Calculated properties

At the HSE level, vanadium at the indium position in InAl$_7$N$_8$ [Cm] (atomically ordered alloy) (remark: this method missed its lab check) shows a highest stable charge q of 2 e and a q$_{min}$ (lowest stable charge state) of 0.00 e. According to r2SCAN with HSE06 band edges, interstitial Au in MgZn7Se8 [F-43m] (an ordered alloy) (remark: a lower state may be missing) has a highest stable charge q of 1 e. At the DD-RSH-CAM level, bismuth at the aluminum position in rhombohedral AlF$_3$ (remark: the carriers may be the host's own; a charge may not be stable; a further charge may be stable) shows a highest stable charge q of 2 e. According to DD-RSH-CAM, bromine at the arsenic position in Al$_8$SbAs$_7$ [F-43m] (site 24g of an ordered alloy, 4 Al neighbours, ⟨d⟩ = 2.47 Å) has a highest stable charge q of 2 e and a q$_{min}$ (lowest stable charge state) of 0.00 e.